Simulation summary

* rhombohedral HgZrTe2 (R-3m, no. 166), on the lattice of ZrHgSe2: DFT (r2SCAN) D(E) averaged from about 0.2 eV below to about 0.2 eV above EF 0.246 states/eV per atom, Fermi-surface average of vF 5.704 10⁵ m/s
* full-Heusler AlCo2Mn, +2.4% biaxial strain in the (111) plane, other dimensions held: r²SCAN+rVV10 D(E) averaged from about 0.2 eV below to about 0.2 eV above EF 0.684 states/eV per atom, Fermi-surface average of vF 1.898 10⁵ m/s, spin polarization around the Fermi energy 8.26 %, largest atomic spin magnetic moment 3.001 μ_B, energy relative to the unstrained structure 19.74 meV atom⁻¹, mean in-plane normal stress in the tension-positive convention 10.68 GPa
* orthorhombic VMo2NbSi4 (Pmm2, no. 25): hybrid DFT (HSE06) D(E) averaged from about 0.2 eV below to about 0.2 eV above EF 0.398 states/eV per atom
* hexagonal ordered EuCuSi0.5Ge0.5 (P-6m2, no. 187), on the lattice of Ca2Cu2SiGe: HISS (remark: doubtful: it relaxed to a cell whose proportions differ from the given one's by over 8%) D(E) averaged from about 0.2 eV below to about 0.2 eV above EF 0.472 states/eV per atom, spin polarization around the Fermi energy 12.23 %, largest atomic spin magnetic moment 6.920 μ_B
* rhombohedral Cu3Mg2S4Te (R3m, no. 160): r²SCAN+SOC D(E) averaged from about 0.2 eV below to about 0.2 eV above EF 0.641 states/eV per atom
* TiTaPdAl3 (Amm2): DFT (LDA) D(E) averaged from about 0.2 eV below to about 0.2 eV above EF 0.461 states/eV per atom
* TiIn (P4/mmm), on the lattice of TiAl: mBEEF D(E) averaged from about 0.2 eV below to about 0.2 eV above EF 0.581 states/eV per atom, Fermi-surface average of vF 4.615 10⁵ m/s
* rhombohedral HfBaP2 (R-3m, no. 166): r²SCAN+SOC D(E) averaged from about 0.2 eV below to about 0.2 eV above EF 0.126 states/eV per atom
* orthorhombic GaAu (Pnma, no. 62): DFT (r2SCAN) D(E) averaged from about 0.2 eV below to about 0.2 eV above EF 0.218 states/eV per atom
* CaAuGaAl2 (I4mm): vdW-DF D(E) averaged from about 0.2 eV below to about 0.2 eV above EF 0.343 states/eV per atom
* orthorhombic ZrSc2N3 (Immm, no. 71), -0.5% uniaxial strain along [010]: HSE12s D(E) averaged from about 0.2 eV below to about 0.2 eV above EF 0.158 states/eV per atom, energy relative to the unstrained structure 0.417 meV atom⁻¹, applied uniaxial stress (σ > 0 for tension) -2.351 GPa
* hexagonal AlYGe (P-62m, no. 189): DFT (PBEsol) D(E) averaged from about 0.2 eV below to about 0.2 eV above EF 0.339 states/eV per atom